YBS<sub>3</sub> in C2/m, +0.75% biaxial strain in the (001) plane by DFT (PBEsol) -> lowest zone-center optical phonon frequency (negative if imaginary) 108.0 cm^-1
Au<sub>2</sub>Cs<sub>3</sub>I in Immm, -2% uniaxial strain along [001] by PET-OMat-S (machine-learned potential) -> lowest zone-center optical phonon frequency (negative if imaginary) 25.89 cm^-1
PbGe<sub>5</sub> in P6<sub>3</sub>mc by r2SCAN meta-GGA (remark: metallic, and in good metals electrons carry most of the heat; the lattice part leaves out scattering by electrons, so may be too high) -> lowest zone-center optical phonon frequency (negative if imaginary) 24.49 cm^-1, Tr(κ<sub>L</sub>)/3 at 300 K 10.03 W/m-K, basal-plane (⊥ c) lattice thermal conductivity at T = 300 K 12.51 W/m-K, average κ<sub>L</sub> at 300 K (isotopically pure) 10.75 W/m-K
Ti4NiPd in P4/mmm by HSE06 hybrid DFT -> lowest zone-center optical phonon frequency (negative if imaginary) 109.2 cm^-1
Zn<sub>2</sub>HgSSe<sub>2</sub> in P3m1 by PET-MAD-S 1.6 (machine-learned potential) -> lowest zone-center optical phonon frequency (negative if imaginary) 26.60 cm^-1
AlInP<sub>2</sub> in Pmn2<sub>1</sub> by r2SCAN meta-GGA -> lowest zone-center optical phonon frequency (negative if imaginary) 58.67 cm^-1, Tr(κ<sub>L</sub>)/3 at 300 K 31.30 W/m-K, average κ<sub>L</sub> at 300 K (isotopically pure) 31.39 W/m-K
Cu<sub>2</sub>SrS<sub>2</sub> in I4/mmm by DFT (PBEsol) -> lowest zone-center optical phonon frequency (negative if imaginary) 82.04 cm^-1
Ag<sub>2</sub>GeSiSe<sub>4</sub> in Fmm2 by DFT (PBEsol) -> lowest zone-center optical phonon frequency (negative if imaginary) 31.44 cm^-1
MnNi4Ga3 in R-3m by PET-OMat-S (machine-learned potential) -> lowest zone-center optical phonon frequency (negative if imaginary) 81.78 cm^-1
monoclinic barium metaplumbate in C2/m, on the lattice of SrPbO3 by r2SCAN meta-GGA -> lowest zone-center optical phonon frequency (negative if imaginary) 48.64 cm^-1, average electronic part of the relative permittivity 4.700, orientationally averaged refractive index in the long-wavelength limit 2.168
YRbTe<sub>2</sub> in R3m by PET-OMat-S (machine-learned potential) -> lowest zone-center optical phonon frequency (negative if imaginary) 57.63 cm^-1
boron monoselenide in R-3m by rev-vdW-DF2 -> lowest zone-center optical phonon frequency (negative if imaginary) 126.4 cm^-1, Tr(κ<sub>L</sub>)/3 at 300 K 70.14 W/m-K, basal-plane (⊥ c) lattice thermal conductivity at T = 300 K 103.7 W/m-K, average κ<sub>L</sub> at 300 K (isotopically pure) 141.3 W/m-K
C40 tantalum disilicide by SevenNet-0 (machine-learned potential) -> lowest zone-center optical phonon frequency (negative if imaginary) 79.38 cm^-1
SiSe<sub>2</sub>F<sub>5</sub> in C2/m, +0.75% shear strain between [100] and [010] by rVV10 -> lowest zone-center optical phonon frequency (negative if imaginary) 50.11 cm^-1
TaNbPt2 in C2/m, +2.4% biaxial strain in the (001) plane by r2SCAN meta-GGA -> lowest zone-center optical phonon frequency (negative if imaginary) 51.30 cm^-1
15R-ZnS in R3m, +2.4% uniaxial strain along [11-20] by r2SCAN meta-GGA -> lowest zone-center optical phonon frequency (negative if imaginary) 48.81 cm^-1, average electronic part of the relative permittivity 5.395, orientationally averaged refractive index in the long-wavelength limit 2.323 [observed: unstrained ZnS (phase not stated): electronic permittivity = 5.07 (300 K), refractive index = 2.356 (Ag-activated)]